4H-silicon carbide, substitutional W impurity at the Si site, 4H structure, defect on Si_k with net charge +1 and 1 unpaired electron, carrier scattering not included, 1e20 defects per cm³, mean over crystal directions by PBEsol (partly with r2SCAN force constants) + T-matrix and Boltzmann transport (remark: the same calculation in r2SCAN missed its lab check on dopants that give free carriers; leaves out scattering by the defect's spin or reorientation; rough, as its electronic state depends on the k-points; the force constants are rough; sensitive to a small gap between the defect's levels) => lattice thermal conductivity at 300 K with defect scattering from the mass difference only 135 W/mK
diamond cubic Si (Fd-3m), Pt on Si's site next to S on Si's site, charge 0, spin 1, about C3v symmetry, nucleus: Si with 4 Si at 2.36 Å, 3.8 Å from the atom with the most spin, mean of 6 alike by HSE06 hybrid DFT (remark: the ground state is unsure; sensitive to the k-mesh; rough, as it's sensitive to the k-mesh; the isotropic part lacks core polarization) => isotropic HFCC of ²⁹Si -20.8 MHz, ²⁹Si dipolar hyperfine coupling T (A∥ = a_iso + 2T) -1.94 MHz
amorphous In-Zn oxide (In:Zn = 2:1), O atom (bonded to 4 In; 3.57 Å from the defect) at interstitial H (charge -1; as a hydroxyl; nearest metals Zn at 2.2 Å, In at 2.3 Å, In at 2.4 Å, In at 2.6 Å and Zn at 2.7 Å) by r2SCAN meta-GGA (remark: such values missed their lab check; a learned potential made the glass; it may ionize in a larger cell; metals trap two of the electrons, and in HSE06 such forms are almost never as stable as charge +1; includes a lasting rearrangement of the glass) => ¹⁷O quadrupolar coupling constant C_Q -1.31 MHz, EFG tensor asymmetry 0.59
Si vacancy with added 3 H near the interface of pseudomorphic Si0.5Ge0.5 on Si(001), depth in Si = 3.4 Å, relative to interface 1 by HISS (remark: one site in one model; shallow levels aren't counted) => q(EF = E_VBM), Si0.5Ge0.5 0.00 e, stable charge state at the CBM of Si0.5Ge0.5 -1 e
TaN(100) (cubic, clean, distorted), surface Ta atom (bonded to 5 N and H, and to C of the adsorbate; 0.6 Å below the adsorbate-free surface's top heavy atom; one of 2 alike) beside intact adsorbed AlEt3, adsorbed at a surface density of 0.65 × 10¹⁴ per cm² by r2SCAN+rVV10 (remark: the thin slab distorts; the surface is metastable, as it has a lower form) => shortest Ta–N bond 2.21 Å, longest Ta-N bond distance 2.33 Å, internuclear distance of the tantalum-hydrogen bond 2.23 Å, Ta–C bond length to the adsorbate 2.66 Å
reaction Al(EtCp)Cl* → Al(EtCp)* + Cl* on Al/Ru-terminated RuAl(110) by rev-vdW-DF2 => transition-state Al–Cl bond length for the bond being broken 2.85 Å, transition-state imaginary-mode wavenumber with immobile slab atoms, sign dropped 110 1/cm, q_ads(TS), net Bader charge -0.04 e, zero-point vibrational energy correction to the forward reaction barrier -0.01 eV
clean tantalum (110) surface, reaction OMe* + H* → MeOH (ligand's removal by adsorbed hydrogen; following MeOH → OMe* + H*), 1.23 nm² surface cell by RPBE//r2SCAN+rVV10 (remark: not checked against measurements) => energy barrier 2.34 eV, reverse barrier height with respect to the products in their adsorbed state 0.13 eV, overall activation energy, largest rise from any state to a later one, with desorption included 2.46 eV
gallium zinc oxide (amorphous, 1 Ga per 1 Zn), O atom (bonded to 2 Ga and 1 Zn; 2.85 Å from the defect) at an O vacancy holding one H (charge -1; as H on metal; the missing O was bonded to 2 Ga and 1 Zn; nearest metals Ga at 1.9 Å, Zn at 2.1 Å, Ga at 2.6 Å, Zn at 3.0 Å and Zn at 3.1 Å) by r2SCAN meta-GGA (remark: not checked against measurements; a learned potential made the glass; metals trap two of the electrons; without the cell's charged background, about 0.2 eV higher per unit of positive charge; with the core hole its sign may differ) => initial-state O 1s core-level shift (CLS) from the mean O binding energy in the defect-free film 0.03 eV, initial-state chemical shift of the O 1s XPS binding energy from the same atom's defect-free value -0.14 eV